Q: What does r2SCAN give for Sr4PdZn (C2/c)?
A: The magnetisation μ<sub>0M</sub> is 0.022 T and the spin polarisation at the Fermi level is 6 %.

Task: estimate the r2SCAN+U result for orthorhombic WY<sub>3</sub>O<sub>7</sub> (#63).
Answer: magnetisation μ<sub>0M</sub> 0.081 T

Task: estimate the r2SCAN result for monoclinic CoNbTi<sub>3</sub> (#12).
Answer: magnetisation μ<sub>0M</sub> 0.078 T and spin polarisation at the Fermi level 8 %

Task: estimate the r2SCAN+rVV10 result for tetragonal AmBa<sub>2</sub>S<sub>6</sub> (#137).
Answer: magnetisation μ<sub>0M</sub> 0.25 T

Q: What does r2SCAN+U+rVV10 give for Cs3RbMn2Cl9 (P-3m1)?
A: The magnetisation μ<sub>0M</sub> is 0.23 T and the spin polarisation at the Fermi level is 100 %.

Q: What does r2SCAN+rVV10 give for rhombohedral MgLa<sub>2</sub>N (#160)?
A: The magnetisation μ<sub>0M</sub> is 0.082 T and the spin polarisation at the Fermi level is 20 %.

Task: estimate the r2SCAN+rVV10 result for triclinic C<sub>14</sub>H<sub>8</sub>CuN<sub>6</sub>O<sub>2</sub> (#2).
Answer: magnetisation μ<sub>0M</sub> 0.037 T

Task: estimate the r2SCAN result for Prussian blue analogue K<sub>2</sub>NiFeC<sub>6</sub>N<sub>6</sub>.
Answer: magnetisation μ<sub>0M</sub> 0.089 T

Task: estimate the r2SCAN+rVV10 result for K2Ce3S6 (C2/m).
Answer: magnetisation μ<sub>0M</sub> 0.071 T and spin polarisation at the Fermi level 100 %

Q: What does r2SCAN give for Zr6WTe2 (P-62m)?
A: The magnetisation μ<sub>0M</sub> is 0.073 T and the spin polarisation at the Fermi level is 37 %.

Task: estimate the r2SCAN+U result for monoclinic NpK<sub>2</sub>RbCl<sub>6</sub> (#14).
Answer: magnetisation μ<sub>0M</sub> 0.14 T

Task: estimate the r2SCAN result for Sc2NbCo9 (R-3m).
Answer: magnetisation μ<sub>0M</sub> 0.91 T and spin polarisation at the Fermi level -50 %

Q: What does r2SCAN+U give for NaBaPuCl6 (P-31c)?
A: The magnetisation μ<sub>0M</sub> is 0.20 T.

Task: estimate the r2SCAN+U result for CrRuF6 (R-3).
Answer: magnetisation μ<sub>0M</sub> 0.24 T

Q: What does r2SCAN give for orthorhombic BiGaSc<sub>4</sub>O (#63)?
A: The magnetisation μ<sub>0M</sub> is 0.12 T and the spin polarisation at the Fermi level is 20 %.

Q: What does r2SCAN+rVV10 give for orthorhombic CuRb<sub>2</sub>Cl<sub>4</sub> (#64)?
A: The magnetisation μ<sub>0M</sub> is 0.060 T.